DFT results

Crystal	Space group	Theory	ρ × λ (worst axis) [×10⁻¹⁶ Ω m²]
La2Mg4NiRu	Amm2	r2SCAN meta-GGA	30.5
NbVPd	P-1	r2SCAN meta-GGA	13.9